Y2Pt4InAl [P-3m1], (10-10) surface, 11.5 Å film / DFT-PBEsol / surface energy per unit area 1.8 J/m2
In3Ga2AsSb4 [Imm2], (100) surface, 4.4 Å film / r2SCAN+D4 / surface energy per unit area 0.5 J/m2
PdAg4Zn5 [P4/mmm], (101) surface, 6.0 Å film / mBEEF (remark: doubtful: it includes the strain energy of another functional's geometry) / surface energy per unit area 1.0 J/m2
Hg2ZnSeTe2 [No. 8], (010) face, slab thickness = 8.8 Å / PET-OMat-S+D3(BJ) (machine-learned potential) / surface energy per unit area 0.3 J/m2
CaIrP [No. 198], (001) face, slab thickness = 12.3 Å / DFT-PBEsol / surface energy per unit area 1.5 J/m2
Li3As [P63/mmc], (0001) surface, 15.6 Å film / rev-vdW-DF2 (remark: doubtful: it includes the strain energy of another functional's geometry) / surface energy per unit area 0.6 J/m2
K5AuCl4 [No. 12], (010) face, slab thickness = 8.9 Å / DFT-HSE06 / surface energy per unit area 0.2 J/m2
V3W3Cr2 [No. 71], (010) face, slab thickness = 8.5 Å / GAM (remark: doubtful: it includes the strain energy of another functional's geometry) / surface energy per unit area 3.6 J/m2